Compound; Symmetry; System; Functional; Remark; Onset temperature of the fully disordered phase (ML-potential cluster expansion) [K]
LiLaBiSb; P4/nmm; pair: Bi Sb; PET-MAD, in a cluster expansion on structures that the potential relaxed and DFT didn't; or higher; 4000